Computed values

According to r2SCAN with semicore states, the 24 Ga atoms in a-InGaZnO4 model prepared by cooling at 270 K/ps (pristine, quenched model 7) (remark: such values missed their lab check; a learned potential made the glass) has an average absolute nuclear quadrupole coupling constant C_Q of ⁷¹Ga across all sites of 18.7 MHz, a site-averaged magnitude of the ⁷¹Ga NMR quadrupolar coupling C_Q (18 sites with 4 O in the first coordination shell) of 19.7 MHz and a site-averaged magnitude of the ⁷¹Ga NMR quadrupolar coupling C_Q (6 sites with 5 O in the first coordination shell) of 15.7 MHz.

At the LAK on r2SCAN geometries level, the 18 Ga atoms in amorphous In-Ga-Zn oxide (In:Ga:Zn = 1:1:2) (defect-free, quenched sample 5) (remark: such values missed their lab check; a learned potential made the glass) shows an average absolute nuclear quadrupole coupling constant C_Q of ⁷¹Ga across all sites of 13.4 MHz and a site-averaged magnitude of the ⁷¹Ga NMR quadrupolar coupling C_Q (17 sites with 4 O in the first coordination shell) of 13.0 MHz.